Simulation summary

* WTaS<sub>2</sub>Se<sub>2</sub> (R3m, No. 160), arsenic substituting for sulfur (next to 3 W), As doping level: 25%: r²SCAN+D3(BJ) density of states within about 0.4 eV of the Fermi energy 0.524 states/eV per atom
* Y<sub>4</sub>CS<sub>3</sub> (I4/mmm, No. 139), iodine substituting for sulfur (site 1 of 2), 1 out of 12: hybrid DFT (HSE06) density of states within about 0.4 eV of the Fermi energy 0.278 states/eV per atom
* Sc<sub>8</sub>P<sub>3</sub>S<sub>4</sub> (C2/m, No. 12), neutral missing phosphorus atom (site 2 of 2), 30-site supercell: hybrid DFT (HSE06) density of states within about 0.4 eV of the Fermi energy 0.363 states/eV per atom
* PdPtSe<sub>3</sub>S (Cm, No. 8): rev-vdW-DF2 density of states within about 0.4 eV of the Fermi energy 0.247 states/eV per atom, energy relative to the composition-weighted average of PtPdS<sub>4</sub> and PtPdSe<sub>4</sub> in their C2/m forms 3.279 meV per atom
* NiMgF<sub>5</sub> (C2/c, No. 15), neutral magnesium self-interstitial, 28-site supercell: DFT (PBEsol) (remark: not the ground state) density of states within about 0.4 eV of the Fermi energy 0.445 states/eV per atom, spin polarisation near the Fermi level -44.15 %, M<sub>tot</sub> per cell 7.977 Bohr magnetons, largest local spin magnetic moment μ<sub>spin</sub> 1.817 Bohr magnetons
* Fe3Al (Fm-3m), Pt substituting for Fe (next to 4 Al and 4 Fe), 16.7% Pt: r²SCAN+SOC density of states within about 0.4 eV of the Fermi energy 0.635 states/eV per atom, M<sub>tot</sub> per cell 12.48 Bohr magnetons, largest local spin magnetic moment μ<sub>spin</sub> 2.772 Bohr magnetons, maximum absolute local orbital moment 0.056 Bohr magnetons
* Al<sub>5</sub>N<sub>4</sub>As (Cm, No. 8), carbon substituting for nitrogen (site 1 of 2), 1 out of 12: DFT (PBEsol) density of states within about 0.4 eV of the Fermi energy 0.058 states/eV per atom
* Nb<sub>4</sub>TaSr<sub>2</sub>O<sub>9</sub> (P4/mmm, No. 123), nitrogen substituting for oxygen (next to 2 Ta), 1 out of 18: DFT (PBEsol) density of states within about 0.4 eV of the Fermi energy 0.204 states/eV per atom
* HfTe2 (P63mc): DFT (r2SCAN) (remark: doubtful) density of states within about 0.4 eV of the Fermi energy 0.183 states/eV per atom
* Al<sub>3</sub>CuCo<sub>2</sub> (P4/mmm, No. 123): DFT (PBEsol) (remark: doubtful: the average over energy may be far from the value at the Fermi level itself, and can even change the other way) density of states within about 0.4 eV of the Fermi energy 0.414 states/eV per atom
* A15 PtNb<sub>3</sub>, germanium substituting for niobium, 1 out of 24: DFT (PBEsol) density of states within about 0.4 eV of the Fermi energy 0.980 states/eV per atom
* Rh<sub>3</sub>Mn<sub>2</sub>Si (Cmmm, No. 65): r²SCAN+SOC density of states within about 0.4 eV of the Fermi energy 0.292 states/eV per atom, largest local spin magnetic moment μ<sub>spin</sub> 3.983 Bohr magnetons, maximum absolute local orbital moment 0.010 Bohr magnetons
* Co<sub>3</sub>Ta<sub>2</sub>Si (P6<sub>3</sub>/mmc, No. 194): HISS density of states within about 0.4 eV of the Fermi energy 0.501 states/eV per atom
* HfAl2Ga (F222): DFT (r2SCAN) density of states within about 0.4 eV of the Fermi energy 0.307 states/eV per atom
* CsCl-type FeSi, arsenic substituting for silicon, 1 out of 16: DFT (LDA) density of states within about 0.4 eV of the Fermi energy 0.616 states/eV per atom
* Sn<sub>12</sub>Ir<sub>11</sub>Mn (P-31m, No. 162): hybrid DFT (HSE06) density of states within about 0.4 eV of the Fermi energy 0.335 states/eV per atom, spin polarisation near the Fermi level -5.19 %, largest local spin magnetic moment μ<sub>spin</sub> 4.327 Bohr magnetons
* AlFe<sub>2</sub>Hf (P4/mmm, No. 123): DFT (LDA) density of states within about 0.4 eV of the Fermi energy 1.156 states/eV per atom, spin polarisation near the Fermi level -24.03 %, largest local spin magnetic moment μ<sub>spin</sub> 0.282 Bohr magnetons
* Sc<sub>2</sub>Y<sub>3</sub>Sb<sub>3</sub> (P6<sub>3</sub>/mcm, No. 193), lanthanum substituting for yttrium, La doping level: 5.56%: HSE03 density of states within about 0.4 eV of the Fermi energy 0.680 states/eV per atom
* SnCo<sub>2</sub>La<sub>5</sub> (Fmmm, No. 69), ruthenium substituting for cobalt, 1 out of 8: DFT (PBEsol) density of states within about 0.4 eV of the Fermi energy 1.001 states/eV per atom
* SnZn<sub>4</sub>La<sub>2</sub>Ge<sub>3</sub> (P-4m2, No. 115), neutral missing lanthanum atom, 30-site supercell: r²SCAN+D3(BJ)-ATM+SOC density of states within about 0.4 eV of the Fermi energy 0.222 states/eV per atom
* Ni<sub>2</sub>PdPtSi<sub>2</sub>Ge<sub>2</sub> (Pm, No. 6): DFT (LDA) density of states within about 0.4 eV of the Fermi energy 0.327 states/eV per atom
* CdI2-type PdTe<sub>2</sub>: rev-vdW-DF2 density of states within about 0.4 eV of the Fermi energy 0.494 states/eV per atom
* Al<sub>3</sub>InN<sub>3</sub>As (Pm, No. 6), selenium substituting for arsenic, 1 out of 4: DFT (LDA) density of states within about 0.4 eV of the Fermi energy 0.100 states/eV per atom
* La6AsP2Te3 (P-1), S substituting for P, 1 in 8: hybrid DFT (HSE06) density of states within about 0.4 eV of the Fermi energy 0.348 states/eV per atom